Calculated properties

Calculations on a regular C-O bond near the interface of SiO2 on 4H-SiC(1-100) (0.4 Å into the amorphous SiO2 from interface 1, total charge 0, reaction: C-O + H2O → C-OH + H-O) with r2SCAN+rVV10 (remark: one path at one site in one model; may include a change elsewhere in the stack; the reactants have a lower arrangement; not checked against measurements) yield an energy of the initial state relative to the neutral site alone and H2O in the gas of 0.14 eV. With HSE06, we obtain for an O vacancy near the interface of orthorhombic HfO2(100) on amorphous SiO2 (5.0 Å into the amorphous SiO2 from interface 1, total charge 0, reaction: Si-Si + H2O → Si-OH + H-Si) (remark: one path at one site in one model; may include a change elsewhere in the stack; the start differs between HSE06 and r2SCAN; not checked against measurements) an energy of the initial state relative to the neutral site alone and H2O in the gas of -0.22 eV. Calculations on an O vacancy near the HfO2/SiO2/Si0.75Ge0.25(001) interface (Si0.75Ge0.25 strained to Si) (0.3 Å into the Si0.75Ge0.25 from interface 1, the upper (001) face of Si0.75Ge0.25 against SiO2, total charge 0, reaction: Si-Si + H2O → Si-OH + H-Si) with HISS (remark: one path at one site in one model; the molecule starts bonded to another atom; not checked against measurements) yield an energy of the initial state relative to the neutral site alone and H2O in the gas of -1.58 eV.